Task: estimate the r²SCAN result for a Be dopant on an Al site neighboring a Be dopant on an Al site (BeAl–BeAl) in AlN (lowest-energy configuration for each charge state) (remark: the pair may not be bound; its two charges lie on unlike sites or axes; not checked against measurements).
Answer: charge-state transition level (-2/-1) referenced to the VBM 1.37 eV, pressure coefficient of the energy separation from the VBM up to the (-1/-2) level -8 meV/GPa and d[E$_C$ − ε(-1/-2)]/dP 50 meV/GPa

Task: estimate the HISS result for a C dopant on a Si site neighboring a Hf dopant on a Si site (CSi–HfSi) in beta-N$_4$Si$_3$ in P6$_3$/m (N↑ − N↓ equivalent to 0 μB at q = 0 and 1 μB at q = -1) (remark: this method missed its lab check).
Answer: charge-state transition level (-1/0) referenced to the VBM 3.94 eV and charge-state transition level (-1/0) under the CBM 2.69 eV

Task: estimate the G0W0 from r²SCAN + r²SCAN relaxation energies result for a Ge dopant on a Zn site (GeZn) in S$_3$SeZn$_4$ in P$\bar{4}$3m (alloy with ordered site occupancies) (remark: a charge may not be stable; the host's gap may be too narrow; not converged with the cell's size; not checked against measurements).
Answer: charge-state transition level (+1/+2) referenced to the VBM 1.65 eV and charge-state transition level (0/+1) referenced to the VBM 1.62 eV

Q: What does DD-r²SCAN give for a Sr dopant on a Hf site neighboring a Ti dopant on a Hf site (SrHf–TiHf) in HfO$_2$ in Pca2$_1$ (lowest-energy configuration for each charge state) (remark: the pair may not be bound; not checked against measurements)?
A: The charge-state transition level (-4/-3) referenced to the VBM is 6.09 eV, the pressure coefficient of the energy separation from the VBM up to the (-3/-4) level is 28 meV/GPa and the d[E$_C$ − ε(-3/-4)]/dP is -17 meV/GPa.

Q: What does r²SCAN give for an extra Ru atom in amorphous TiSi2O6 (mean over cells' lowest sites) (remark: not checked against measurements; a learned potential made the glass; charge or spin leaves the guest in some cells)?
A: The charge-state transition level (+1/+2) referenced to the VBM is 2.27 eV and the charge-state transition level (0/+1) referenced to the VBM is 2.73 eV.

Q: What does HSE give for Re on Al's site in MgAl2O4 spinel in Fd-3m (remark: spin-orbit coupling matters here, and is left out; less sure for a partly filled d or f shell; the host's gap may be too narrow)?
A: The charge-state transition level (+2/+3) referenced to the VBM is 0.81 eV, the charge-state transition level (+2/+3) under the CBM is 6.38 eV, the charge-state transition level (+1/+2) referenced to the VBM is 1.69 eV, the charge-state transition level (+1/+2) under the CBM is 5.49 eV, the charge-state transition level (0/+1) referenced to the VBM is 4.62 eV and the charge-state transition level (0/+1) under the CBM is 2.56 eV.

Task: estimate the HSE result for an Ir dopant on a Ti site (IrTi) in tetragonal O$_3$PbTi (remark: spin-orbit coupling matters here, and is left out; less sure for a partly filled d or f shell; a charge may not be stable; a lower state may be missing; the host's gap is unsure).
Answer: charge-state transition level (-3/-1) referenced to the VBM 2.94 eV and charge-state transition level (-3/-1) under the CBM 0.18 eV

Task: estimate the HSE result for a Mg dopant on an Al site neighboring a Si dopant on an Al site (MgAl–SiAl) in α-Al$_2$O$_3$ in R$\bar{3}$c (lowest-energy configuration for each charge state) (remark: the pair may not be bound; its two charges lie on unlike sites or axes; not checked against measurements).
Answer: charge-state transition level (-2/0) referenced to the VBM 7.38 eV, pressure coefficient of the energy separation from the VBM up to the (0/-2) level 41 meV/GPa and d[E$_C$ − ε(0/-2)]/dP 10 meV/GPa